Computed values

Compound & Space group & System & Theory & Result \\
\hline
Nb₃W₃Al₂ & R32 & - & PET-OMAD-S (machine-learned potential) & elastic constant C44 100.5 GPa; Poisson's ratio (Hill average) 0.305; longitudinal speed of sound in a polycrystal 5.175 km/s; transverse speed of sound in a polycrystal 2.743 km/s; elastic Debye temperature 361.9 K \\
Al₃PAsSb & P3m1 & lattice parameters set to Ga₃PAsSb values & PET-OMat-S (machine-learned potential) & elastic constant C44 31.27 GPa; Poisson's ratio (Hill average) 0.261; longitudinal speed of sound in a polycrystal 5.555 km/s; transverse speed of sound in a polycrystal 3.162 km/s; elastic Debye temperature 358.7 K \\
In & Fm-3m & - & PBE & elastic constant C44 8.17 GPa \\
RbPt₂S₃ & R-3m & - & MACE-MPA-0 (machine-learned potential) & elastic constant C44 5.69 GPa; Poisson's ratio (Hill average) 0.312; longitudinal speed of sound in a polycrystal 2.745 km/s; transverse speed of sound in a polycrystal 1.435 km/s; elastic Debye temperature 162.8 K \\
PbZrO2Se & P4/mmm & - & MACE-MPA-0 (machine-learned potential) & elastic constant C44 19.79 GPa; Poisson's ratio (Hill average) 0.305; longitudinal speed of sound in a polycrystal 4.842 km/s; transverse speed of sound in a polycrystal 2.565 km/s; elastic Debye temperature 315.7 K \\
Sc₄YN₅ & I4/mmm & - & PBE & elastic constant C44 151.1 GPa; Poisson's ratio (Hill average) 0.193; longitudinal speed of sound in a polycrystal 9.013 km/s; transverse speed of sound in a polycrystal 5.557 km/s; elastic Debye temperature 792.6 K \\
Ba₂SnPbO₆ & P4/mmm & - & MACE-MPA-0 (machine-learned potential) & elastic constant C44 59.01 GPa \\
Co2CuAl & P3m1 & - & EAM (force field) & elastic constant C44 33.64 GPa; Poisson's ratio (Hill average) 0.320; longitudinal speed of sound in a polycrystal 4.444 km/s; transverse speed of sound in a polycrystal 2.284 km/s; elastic Debye temperature 329.5 K \\